Computed values

| crystal | space group | case | method | largest local magnetic moment (spin contribution) [μ_B] |
|---|---|---|---|---|
| rhombohedral manganese selenide | R-3m | biaxially strained by +2% in the (0001) plane, cell otherwise fixed | WC | 4.228 |